With DFT (PBEsol), we obtain for a (112̄0) slab of FeCo₃Ni₃ (space group R3m, No. 160) (6.1 Å thick layer) an average nearest-neighbor distance of 2.357 Å, a distance between the top and bottom atomic planes of the slab of 4.943 Å and a shortest nearest-neighbor distance of 2.312 Å.
Calculations on HfTaNb₄N₆ (space group P6̄m2, No. 187) with PET-OMat-S (machine-learned potential) yield an enthalpy of formation of -1.19 eV per atom.
With r2SCAN+SOC, we obtain for Cs₄BeP₂ (space group R3̄m, No. 166) (remark: doubtful: it includes the strain energy of another functional's geometry) an enthalpy of formation of -0.51 eV per atom.
With DFT (PBEsol), we obtain for MgCr₄S₈ (space group R3̄m, No. 166) a density of states within about 0.4 eV of the Fermi energy of 0.540 states/eV per atom, a DOS spin polarization near E_F of 88.58 % and a max. atomic spin moment m_s of 2.554 μB.